DFT results

The etch step (*N)2(*NH)SiH + HF(g) + H2O(g) → (*N)2SiHF···*NH2 + H2O(g) (HF adding across the Si-N back bond (to *NH), with H2O as the proton's relay) on β-Si3N4(0001) with 6.0 Si-H and 6.0 NH per nm² (1.50 nm² cell) was studied in r²SCAN+rVV10, where its zero-point correction to the activation barrier (from the adsorbed state) equals -0.05 eV, its zero-point correction to the transition-state energy (relative to the separated reactants) equals 0.14 eV, its zero-point correction to the co-adsorption energy of both molecules before reaction equals 0.19 eV and its zero-point correction to the reaction energy (from the separated reactants to the separated products) equals 0.17 eV. The reaction H2S(g) → SH* + H* (dissociative adsorption; SH goes to the Al atom and H to the As atom) at two bonded surface atoms (bare Al and bare As) on clean (110)-oriented AlAs surface (periodic cell with a 1.36 nm² cross section) was studied in r²SCAN+rVV10, where its zero-point correction to the activation barrier (from the adsorbed state) equals -0.10 eV, its zero-point correction to the transition-state energy (relative to the separated reactants) equals -0.03 eV, its zero-point correction to the adsorption energy before reaction equals 0.07 eV and its zero-point correction to the reaction energy (from the separated reactants to the product) equals 0.04 eV. The reaction Co(C5H5)(CO)* → Co(C5H5)* + CO* (further dissociation; following CoCp(CO)2 → Co(C5H5)(CO)* + CO*; the grafted Co is bonded to three Pt of the surface) on bare Pt(111) (1.07 nm² cell) was studied in r²SCAN+rVV10 (remark: its electronic state is in doubt), where its zero-point correction to the activation barrier (from the start of the path) equals -0.02 eV. Within r²SCAN+rVV10, the reaction O-Ti(OEt)3* + H2O → O-Ti(OH)(OEt)2* + EtOH (co-reactant's ligand exchange; following O-H* + Ti(OEt)4 → O-Ti(OEt)3* + EtOH; the grafted Ti is bonded to one O and one OH of the surface) on hydroxylated anatase TiO₂(001) surface with a terminal OH density of 4.7 nm⁻² (1.28 nm² slab cell) is found to have a zero-point correction to the activation barrier (from the adsorbed state) of -0.12 eV, a zero-point correction to the transition-state energy (relative to the separated reactants) of 0.00 eV, a zero-point correction to the adsorption energy before reaction of 0.13 eV and a zero-point correction to the reaction energy (from the separated reactants to the separated products) of 0.04 eV.